Calculated properties

rutile O2Sn (No. 136), substitutional In on the Sn site, charge 0, spin 1/2, about Cs symmetry, nucleus: Sn with 6 O at 2.01 to 2.17 Å, 2.17 Å from the atom with the most spin / HSE06 hybrid DFT (remark: the isotropic part lacks core polarization) / smallest-magnitude principal value of the ¹¹⁹Sn hyperfine tensor 93.4 MHz / ¹¹⁹Sn hyperfine A-tensor eigenvalue with the second-largest absolute value 100 MHz / A(¹¹⁹Sn) principal value (largest in magnitude) 113 MHz